DFT results

formula & space group & case & theory & remark & surface energy per unit area [J m-2] \\
\hline
Li$_2$CaAu$_3$ & P6$_3$/mmc, No. 194 & (20$\bar{2}$3) facet & r2SCAN & - & 0.79 \\
Ba2Sc2O5 & Pbam & (110) surface & r²SCAN+rVV10 & - & 0.99 \\
InZr4N3 & P63/mmc & (10-10) surface & r2SCAN & - & 1.81 \\
MoCoP$_2$ & P6$_3$/mmc, No. 194 & (10$\bar{1}$4) facet, treated as non-magnetic & PBEsol & - & 2.00 \\
Ce$_2$FeRu$_3$ & R$\bar{3}$m, No. 166 & (11$\bar{2}$3) facet & r²SCAN+rVV10 & - & 1.84 \\
Cs2AsTe3 & P21/c & (10-6) surface & r²SCAN+rVV10 & - & 0.27 \\
ScMg$_3$ & Pm$\bar{3}$m, No. 221 & (211) facet & r2SCAN & - & 1.06 \\
LiPdAl$_2$ & Fm$\bar{3}$m, No. 225 & (221) facet & PBEsol & - & 1.33 \\
MoAl$_2$ & Cmcm, No. 63 & (151) facet & r2SCAN & - & 2.28 \\
La$_3$TiO & Pm$\bar{3}$m, No. 221 & (100) facet & r²SCAN+rVV10 & - & 1.04 \\
TlAgZn$_2$S$_4$ & I$\bar{4}$2m, No. 121 & (102) facet & r2SCAN & - & 0.43 \\
Ca$_3$AlO & Pm$\bar{3}$m, No. 221 & (210) facet & r2SCAN & - & 0.93 \\
Ag$_7$CuTa$_4$Nb$_4$O$_{24}$ & I4mm, No. 107 & (001) facet & r2SCAN & perhaps lowered by a distortion & 0.84 \\
Rb$_2$Pd$_3$PtO$_6$ & R$\bar{3}$m, No. 166 & (0001) facet & r2SCAN & - & 0.36 \\
Sc$_3$Mg$_4$Al & Immm, No. 71 & (015) facet & r2SCAN & - & 1.16 \\
Y4RhAg & F-43m & (110) surface & r²SCAN+rVV10 & - & 1.34 \\
Zn$_3$SeS$_2$ & P3m1, No. 156 & (01$\bar{1}$3) facet & r²SCAN+rVV10 & - & 0.71 \\
LiCuIn4 & I422 & (211) surface & r2SCAN & - & 0.51 \\
RbHoP2O7 & P21/c & (111) surface & r²SCAN+rVV10 & - & 0.78 \\
Y$_{15}$Ag$_{16}$SbSe$_{32}$ & P1, No. 1 & (1$\bar{1}$0) facet & r2SCAN & perhaps lowered by a distortion & 0.53 \\
AgMo6S8 & R-3 & (3-1-21) surface & r2SCAN & - & 0.64 \\
PbPtSe & P213 & (211) surface & r2SCAN & - & 0.74 \\
Zr$_6$C$_2$O & Pnnm, No. 58 & (213) facet & r2SCAN & - & 2.04 \\
Ba3Al2Ge3 & Pnma & (201) surface & r2SCAN & perhaps lowered by a distortion & 0.59 \\